Calculations on Cu2InGaO4 (Pnnm) with B1WC yield a theoretical smallest direct gap of 1.994 eV.

With DFT (PBEsol), we obtain for orthorhombic Li2H4O2BrI (Pmm2) (-0.5% uniaxial deformation along [001]) a strain energy of 0.060 meV per atom and a uniaxial normal stress (compression negative) of -0.174 GPa.

Calculations on Ga4P3As (P-43m) (on the lattice of Ga4P3Sb) with PBEsol+D3(BJ) yield a theoretical smallest direct gap of 0.919 eV.

With TPSS, we obtain for hexagonal YAl2 (P6/mmm) (ε_biax = -1% in the (0001) plane) (remark: doubtful) a strain energy of 2.267 meV per atom.

Calculations on FeSi-type RuSi (-1.5% uniaxial deformation along [001]) with rVV10 yield a cell volume per atom of 13.5 Å^3/atom.

Calculations on orthorhombic ZrSi2C3 (Imm2) (-1.5% uniaxial deformation along [010]) with vdW-DF yield a cell volume per atom of 12.7 Å^3/atom.

With r2SCAN+D3(BJ)+SOC, we obtain for trigonal VPtS2Se2 (P3m1) a net magnetic moment μ of 0.18 μB per atom.

Calculations on hexagonal ordered Nb2BSn0.5Ge0.5 (P-6m2) with DFT (PBEsol) yield a formation energy per atom of -0.53 eV/atom.

Calculations on rhombohedral ordered Rb0.5K0.5Ba0.5Sr0.5Cl3 (R3) with DFT (PBEsol) yield a lowest zone-centre optic mode frequency (negative when imaginary) of 56.29 cm-1, a mean clamped-ion dielectric constant of 2.514, a directionally averaged long-wavelength refractive index of 1.586 and a birefringence n_∥ − n_⊥ relative to the optic axis of -0.009.

Calculations on tetragonal Al2SSe2 (I4_1md) (at the lattice parameters of Ga2SSe2) with r2SCAN0 yield a theoretical bandgap energy of 4.55 eV.

Calculations on monoclinic K4AuHCl2 (P2/m) with r2SCAN+D3(BJ)-ATM yield a cell volume per atom of 30.6 Å^3/atom.

With HISS, we obtain for tetragonal MgRhCu2 (P4/mmm) a theoretical bandgap energy of 0.00 eV.